compound & symmetry & system & functional & remark & result \\
\hline
monoclinic LaN2 & C2/c, monoclinic & - & HSE06 & doubtful: it includes the strain energy of another functional's geometry & E_form -0.81 eV/atom \\
tetragonal NbPdTa (100) & P4/nmm, tetragonal & 8.2 Å film & WC & - & work function Φ 3.61 eV \\
tetragonal Co2LaP2 (100) & P4/nmm, tetragonal & 4.0 Å film & r2SCAN & doubtful & average DOS within approximately ±0.2 eV of the Fermi level 0.514 states/eV per atom; spin polarization near EF -7.40 %; largest atomic spin magnetic moment 1.540 μ_B \\
Sb5ScY4 & - & thin (100)-oriented layer, about 14 Å thick ({310} on the underlying cubic axes) & N12 & - & average DOS within approximately ±0.2 eV of the Fermi level 0.209 states/eV per atom \\